- Si: silicon with 3 H added, structure 911dc1: PBEsol E − E_initial -0.47 eV